DFT results

Within r²SCAN, alpha-PbO2 (space group Pbcn) is found to have a bulk modulus of 125 GPa. In the lab, it shows a bulk modulus of 141 GPa (II). Within r²SCAN, ZrZnIn2 (space group P4/mmm) is found to have a states at the Fermi level of 0.25 per eV per atom.